- trigonal InGaAs2 [P3m1, trigonal], (0001) in-plane biaxial strain of -1.6%: r2SCAN εzz (z normal to the (0001) plane) 0.715 %
- hexagonal Rh6PbGe [P-6m2, hexagonal], (0001) in-plane biaxial strain of +2.4%: PBE εzz (z normal to the (0001) plane) -1.940 %
- 1T-PtSe2 [P-3m1], +1.2% biaxial strain in the (0001) plane: PBE+D3(BJ) εzz (z normal to the (0001) plane) -1.589 %
- trigonal Mo4SSe3Te4 [P3m1, trigonal], (0001) in-plane biaxial strain of -1.6%: PBE+D3(BJ) εzz (z normal to the (0001) plane) 0.689 %
- rhombohedral InGaO3 [R-3, rhombohedral], (0001) in-plane biaxial strain of -1.2%: PBEsol εzz (z normal to the (0001) plane) 1.081 %
- rhombohedral HfZrC2 [R-3m, rhombohedral], (0001) in-plane biaxial strain of -3.6%: PBEsol εzz (z normal to the (0001) plane) 2.138 %
- trigonal Hf2Zr2S3Se5 [P3m1, trigonal], (0001) in-plane biaxial strain of +1%: PBE+D3(BJ) εzz (z normal to the (0001) plane) -0.417 %
- 3R-MoSSe [R3m], -1% biaxial strain in the (0001) plane: PBE+D3(BJ) εzz (z normal to the (0001) plane) 0.582 %
- trigonal Ga3Al3As5Sb [P3m1, trigonal], (0001) in-plane biaxial strain of -1%: PBEsol εzz (z normal to the (0001) plane) 0.521 %
- trigonal Ga4SeS3 [P3m1, trigonal], (0001) in-plane biaxial strain of +0.75%: PBE+D3(BJ) εzz (z normal to the (0001) plane) -0.410 %
- rhombohedral MgCdTe2 [R3m, rhombohedral], (0001) in-plane biaxial strain of +0.75%: PBEsol εzz (z normal to the (0001) plane) -0.644 %
- trigonal Al3NP2 [P3m1, trigonal], (0001) in-plane biaxial strain of -1.5%: PBE εzz (z normal to the (0001) plane) 0.763 %
- hexagonal tungsten carbide [P-6m2, hexagonal], (0001) in-plane biaxial strain of +0.5%: PBE εzz (z normal to the (0001) plane) -0.177 %
- rhombohedral Pb5S3Se2 [R-3m, rhombohedral], (0001) in-plane biaxial strain of +3%: PBEsol εzz (z normal to the (0001) plane) -3.413 %
- trigonal TaNb2CN2 [P3m1, trigonal], (0001) in-plane biaxial strain of +0.5%: PBEsol εzz (z normal to the (0001) plane) -0.160 %
- trigonal Y2LuScO6 [P3m1, trigonal], (0001) in-plane biaxial strain of +0.75%: PBE εzz (z normal to the (0001) plane) -0.824 %
- rhombohedral PbB2GeO6 [R-3, rhombohedral], (0001) in-plane biaxial strain of +1.5%: PBEsol εzz (z normal to the (0001) plane) -2.051 %
- trigonal Cd3Hg3S5Se [P3m1, trigonal], (0001) in-plane biaxial strain of -3%: r2SCAN εzz (z normal to the (0001) plane) 2.832 %
- rhombohedral Hf5C2N3 [R-3m, rhombohedral], (0001) in-plane biaxial strain of +2.4%: PBE εzz (z normal to the (0001) plane) -1.392 %
- hexagonal TaNbMo2Co12 [P-6m2, hexagonal], (0001) in-plane biaxial strain of +0.5%: PBE εzz (z normal to the (0001) plane) -0.312 %
- tetradymite-type Sb2SeTe2 [R-3m, rhombohedral], (0001) in-plane biaxial strain of +1.5%: PBE+D3(BJ) εzz (z normal to the (0001) plane) -1.643 %
- NbMoS4 [P-3m1], -0.8% biaxial strain in the (0001) plane: r²SCAN+D3(BJ) εzz (z normal to the (0001) plane) 0.246 %
- rhombohedral Mn3Co3S8 [R-3m, rhombohedral], (0001) in-plane biaxial strain of +1.2%: PBE εzz (z normal to the (0001) plane) -0.812 %
- Hf2ZrS3Se3 [P3m1], +0.75% biaxial strain in the (0001) plane: r²SCAN+D3(BJ) εzz (z normal to the (0001) plane) -0.386 %
- Hf3MoC4 [R-3m], +1.5% biaxial strain in the (0001) plane: PBEsol εzz (z normal to the (0001) plane) -0.956 %
- rhombohedral InGaAl2O6 [R3, rhombohedral], (0001) in-plane biaxial strain of +1%: PBE εzz (z normal to the (0001) plane) -0.620 %
- trigonal TaNbC [P3m1, trigonal], (0001) in-plane biaxial strain of +1.5%: PBEsol εzz (z normal to the (0001) plane) -0.822 %
- wurtzite beryllium oxide [P6_3mc, hexagonal], (0001) in-plane biaxial strain of +1%: PBEsol εzz (z normal to the (0001) plane) -0.383 %
- Mo4Cr2CN5 [P3m1], -1.2% biaxial strain in the (0001) plane: PBEsol εzz (z normal to the (0001) plane) 0.724 %
- trigonal TiSi7C8 [P3m1, trigonal], (0001) in-plane biaxial strain of -1.5%: LDA εzz (z normal to the (0001) plane) 0.453 %
- trigonal NbSn2S3Se3 [P3m1, trigonal], (0001) in-plane biaxial strain of -3%: PBE+D3(BJ) εzz (z normal to the (0001) plane) 2.087 %
- rhombohedral Sc2InAl2N5 [R-3m, rhombohedral], (0001) in-plane biaxial strain of +1.5%: PBEsol εzz (z normal to the (0001) plane) -0.597 %